Computed values

formula & case & theory & remark & C_Q(⁷¹Ga) [MHz] & electric field gradient asymmetry parameter \\
\hline
InGaZnO$_4$ (amorphous, quench rate = 270 K/ps) & Ga atom (bonded to 4 O; 3.95 Å from the defect) at an O vacancy (charge +2; the missing O was bonded to 1 In, 2 Ga and 1 Zn; nearest metals Ga at 2.1 Å, In at 2.2 Å, Ga at 2.3 Å, Zn at 2.4 Å and Ga at 3.6 Å) & DFT-r2SCAN & such values missed their lab check; a learned potential made the glass & -10.0 & 0.80 \\